First-principles data

Si, F_{i}-Zn_{Si}, charge +1, spin 1, about Cs symmetry, nucleus: Si with 3 Si at 2.32 to 2.34 Å and 1 Zn at 2.42 Å, 4.2 Å from the atom with the most spin, mean of 2 alike by r2SCAN on HSE06 geometries (remark: the ground state is unsure; not fully relaxed; sensitive to the k-mesh; the isotropic part lacks core polarization) => isotropic ²⁹Si hyperfine coupling a -23.0 MHz, axial ²⁹Si hyperfine coupling b (A∥ = a + 2b) -12.6 MHz